DFT results

Q: What does r²SCAN+rVV10 give for HfS2 (P-3m1) (1T, (0001)[1-100] shear, other stresses relaxed) (remark: the indices depend on the axes' setting, which may be turned 180° about c from the usual one)?
A: The gap between the layers (at 8.7% shear strain) is 3.065 Å, the gap between the layers (at 10.5% shear strain) is 3.083 Å and the gap between the layers (at 14% shear strain) is 3.119 Å.